DFT results

Within MACE-MPA-0 (machine-learned potential), HfZr3Nb2N6 in P3m1, No. 156 is found to have a cell volume per atom of 11.7 Å3/atom.
V2WP3 in P-62c was studied in LAK, where its ΔH_f equals -0.66 eV per atom.
InAlSb2 in R3m (on the lattice of GaAlSb2) was studied in PET-MAD-S 1.6 (machine-learned potential), where its lowest optical phonon frequency at Γ (imaginary shown as negative) equals 25.49 1/cm.
B2 PtAl in Pm-3m, No. 221 was studied in PBE, where its density of states within about 0.2 eV of the Fermi energy equals 0.337 states/eV per atom and its Fermi velocity averaged over the Fermi surface equals 10.03 10⁵ m/s.